First-principles data

Zr₃LaN₅ (No. 63) | DFT (r2SCAN) | formation energy -1.83 eV atom⁻¹
(310) Sn₃SrSe₄ surface (No. 221) | r2SCAN+rVV10 | surface energy 0.41 J m⁻²
BiTeF (No. 156) | hybrid DFT (HSE06) | theoretical smallest valence-to-conduction band separation at the same k-point 1.66 eV | bandgap calculated with spin–orbit coupling (SOC) 0.59 eV
Cu₂AgSbS₄ (No. 121) | hybrid DFT (HSE06) | theoretical smallest valence-to-conduction band separation at the same k-point 0.71 eV